Calculated properties

With rev-vdW-DF2, we obtain for Ge₂SbGaTe₅ (P3m1, #156) (under biaxial strain of +1.5% in the (0001) plane) a unit-cell parameter a of 4.258 Å, a lattice parameter c of 16.41 Å, a mass per unit volume of 6.282 g/cm^3, a ⟨d_NN⟩ of 2.942 Å, a shortest center-to-vertex distance in the Te coordination polyhedron of 2.808 Å and a longest Te–neighbour distance in the first coordination sphere of 3.205 Å.
Calculations on HfSi3C2Ge2 (P3m1) with GGA-PBE yield a density of states N(E) averaged over approximately E_F ± 0.2 eV of 0.274 states/eV per atom.